silver adatom on a single layer of InSe in vacuum, with no substrate by rev-vdW-DF2 (remark: a carrier spreads over the cell; not checked against measurements) => binding energy of the free neutral atom to the sheet (positive if bound) 1.02 eV
an adatom of Cr on free-standing monolayer 1T-SnS2 by rev-vdW-DF2 (remark: the adatom has sunk in, nearly as a split interstitial; not checked against measurements) => binding energy of the free neutral atom to the sheet (positive if bound) 3.70 eV
single W atom adsorbed on a free-standing 2H-WS2 monolayer at +4% biaxial strain by HSE (remark: the adatom has sunk in, nearly as a split interstitial; the same atoms are lower as another defect; not checked against measurements) => binding energy of the free neutral atom to the sheet (positive if bound) 2.25 eV
nitrogen adatom on a single layer of GaSe in vacuum, with no substrate by r²SCAN+rVV10 (remark: the same atoms are lower as another defect; not checked against measurements) => binding energy of the free neutral atom to the sheet (positive if bound) 1.21 eV